DFT results

Calculations on cubic Pt$_{12}$SnPb$_3$ in Im-3m with r²SCAN yield an energy of mixing from Pt3Sn and Pt3Pb in the Pm-3m structure of 0.904 meV/atom.